Calculated properties

When BaPbSn2O6 (Pmm2) (-3% biaxial strain in the (010) plane) is calculated with r2SCAN, the maximum distance from Pb to its first-shell neighbors is 2.640 Å and the out-of-plane strain ε_⊥ for the (010) orientation is 2.090 %.
We ran HSE06 on Mg2Pb3Se3S2 (Imm2, No. 44) (-1.5% uniaxial strain along [100]) and found that its maximum distance from Pb to its first-shell neighbors is 3.209 Å and its average transverse strain is 0.424 %.